Computed values

Within LDA, a (11-20)-oriented surface of trigonal AgCuAl₃ [P3m1] (4.2-Å-thick slab) (remark: doubtful: it includes the strain energy of another functional's geometry) is found to have a surface energy γ of 1.1 J/m2.